Simulation summary

PET-OMat-S+D3(BJ) (machine-learned potential) gives CdZnO2 (space group P3m1) (at 5 GPa) (remark: without LO-TO splitting) a highest zone-center phonon frequency of 565 cm⁻¹.